HSE06 hybrid DFT run on Ni2ZnSb (Fm-3m) finished: lowest q = 0 optical phonon frequency ν_opt (minus sign if imaginary) = 118.9 1/cm